DFT results

r2SCAN+SOC run on K3Ag3SbAs (R3m), at 6 GPa finished: cell volume per atom = 24.9 Å³ per atom